UVB4 in Cmmm, compare: structure by LDA → V0 (LDA) 9.52 A^3/atom, LDA-calculated formation enthalpy ΔHf at 0 K -0.633 eV atom⁻¹, LDA max. site moment 0.00 Bohr magnetons
tetragonal GaPt2SiU in P4/nmm by r²SCAN → highest magnetic moment on any atom 2.52 Bohr magnetons, net magnetization 0.00 T, modulus of the electron spin polarization P(EF) 0.0 %, ferromagnetic stabilization energy relative to the lowest competing magnetic order -94 meV per magnetic atom
triclinic Fe8Ge3O16 in P1 by r²SCAN+U → cell volume per atom 10.9 A^3/atom
rhombohedral strontium nitride hydride in R-3m by r²SCAN → computed energy gap 2.11 eV